DFT results

Formula, Symmetry, Theory, Remark, Energy relative to the wurtzite structure [meV/atom]
zinc-blende CdS, F-43m, GGA-PBE, doubtful: it includes the strain energy of another functional's geometry, 1.12
ZnTe, "R3m, No. 160", bond-order (force field), -, -0.27